Simulation summary

Calculations on tetragonal Au4 Cu4 Pt1 [I4/mmm, tetragonal] with r2SCAN yield a DOS(EF) of 0.24 per eV per atom. With r2SCAN, we obtain for rhombohedral Ag12 Al6 Ga1 [R3̄, rhombohedral] a DOS(EF) of 0.27 per eV per atom. Calculations on Hf3Fe8In [R3m] with r2SCAN yield a DOS(EF) of 0.63 per eV per atom. With r2SCAN+rVV10, we obtain for monoclinic La1 Np1 P4 Sr2 [P2/m, monoclinic] a DOS(EF) of 0.23 per eV per atom.